Simulation summary

rutile GeO2 (P4_2/mnm, no. 136), iridium substitutional on germanium (IrGe), overall spin moment 2 μB when the defect charge is +1, 1 μB when it is 0 | DFT (r2SCAN) | mass-weighted displacement ΔQ between the charge states (+1/0): 0.81 amu^½ Å | largest displacement of an atom between the charge states (+1/0): 0.04 Å
monoclinic HfO2, magnesium substitutional on hafnium paired with an oxygen vacancy (MgHf–VO), O site type: 3 × Hf at mean 2.08 Å, spin polarization 0 μB at q = +2 and 1 μB at q = +1 | HISS (remark: one charge is never the lowest (negative U)) | mass-weighted displacement ΔQ between the charge states (+2/+1): 5.22 amu^½ Å | largest displacement of an atom between the charge states (+2/+1): 0.77 Å
monoclinic Ga2O3, hydrogen interstitial paired with the oxygen self-interstitial (H_i–O_i), overall spin moment 1 μB when the defect charge is 0, 0 μB when it is -1, metastable arrangement when it is 0 | HISS (remark: one charge is never the lowest (negative U)) | mass-weighted displacement ΔQ between the charge states (0/-1): 5.22 amu^½ Å | largest displacement of an atom between the charge states (0/-1): 0.56 Å
alpha-Al2O3, carbon substitutional on aluminum paired with an oxygen vacancy (CAl–VO), overall spin moment 0 μB when the defect charge is +1, 1 μB when it is 0, metastable arrangement when it is 0 | DD-r2SCAN (remark: one charge is never the lowest (negative U)) | mass-weighted displacement ΔQ between the charge states (+1/0): 1.49 amu^½ Å | largest displacement of an atom between the charge states (+1/0): 0.16 Å
4H-SiC (P63mc), Mg on Si's site next to a vacancy of Si, on the quasi-cubic site of Si and the quasi-cubic site of Si, net spin 1 μB at charge +1 and 0 μB at charge 0 | DD-r2SCAN (remark: the spin is unsure; may be a broken-symmetry spin state; the same atoms are lower as another defect) | mass-weighted displacement ΔQ between the charge states (+1/0): 0.94 amu^½ Å | largest displacement of an atom between the charge states (+1/0): 0.12 Å
MgO, niobium substitutional on magnesium (NbMg), overall spin moment 0 μB when the defect charge is +3, 1 μB when it is +2 | DD-r2SCAN | mass-weighted displacement ΔQ between the charge states (+3/+2): 1.13 amu^½ Å | largest displacement of an atom between the charge states (+3/+2): 0.11 Å
wurtzite AlN (P63mc), P on Al's site, net spin 1 μB at charge -1 and 0 μB at charge -2 | DFT (r2SCAN) (remark: one charge is never the lowest (negative U)) | mass-weighted displacement ΔQ between the charge states (-1/-2): 1.51 amu^½ Å | largest displacement of an atom between the charge states (-1/-2): 0.21 Å
low quartz (SiO2), phosphorus substitutional on silicon paired with a silicon vacancy (PSi–VSi), overall spin moment 1 μB when the defect charge is -2, 0 μB when it is -3, metastable arrangement when it is -2 | HISS (remark: one charge is never the lowest (negative U); an unsure charge correction) | mass-weighted displacement ΔQ between the charge states (-2/-3): 3.88 amu^½ Å | largest displacement of an atom between the charge states (-2/-3): 0.32 Å
Si, zinc substitutional paired with the silicon self-interstitial (Zn_Si–Si_i), overall spin moment 0 μB when the defect charge is +2, 1 μB when it is +1 | DD-r2SCAN (remark: it has rearranged away from the named sites) | mass-weighted displacement ΔQ between the charge states (+2/+1): 0.28 amu^½ Å | largest displacement of an atom between the charge states (+2/+1): 0.01 Å
wurtzite GaN (P63mc), Fe on Ga's site next to interstitial H, net spin 5 μB at charge +1 and 4 μB at charge 0, in a metastable form at charge +1 | DFT (r2SCAN) | mass-weighted displacement ΔQ between the charge states (+1/0): 4.18 amu^½ Å | largest displacement of an atom between the charge states (+1/0): 1.00 Å
beta-Si3N4 (P63/m), Hf on Si's site next to a vacancy of N, on the N site with 3 Si neighbours at a mean 1.73 Å, net spin 1 μB at charge +2 and 0 μB at charge +1 | hybrid DFT (HSE06) (remark: one charge is never the lowest (negative U)) | mass-weighted displacement ΔQ between the charge states (+2/+1): 4.90 amu^½ Å | largest displacement of an atom between the charge states (+2/+1): 0.77 Å